Task: estimate the r²SCAN+rVV10 result for the reaction O-B(OEt)2* + H2O → O-B(OH)(OEt)* + EtOH (co-reactant's ligand exchange; following O-H* + B(OEt)3 → O-B(OEt)2* + EtOH; the grafted B is bonded to one O of the surface) on α-cristobalite SiO2(101) at a hydroxyl coverage of 4.9 nm⁻² (one OH per silanol Si) (lateral cell size 1.63 nm²).
Answer: TS bond length of the new B-O bond 1.55 Å, H-O distance at the transition state (a bond that the reaction forms, shorter of two) 1.13 Å, H-O distance at the transition state (a bond that the reaction forms, longer of two) 1.30 Å, transition-state O-H bond length, shorter of the two bonds broken 1.13 Å, transition-state O-H bond length, longer of the two bonds broken 1.32 Å and saddle-point distance R(B···O) of the bond broken in the reaction 1.59 Å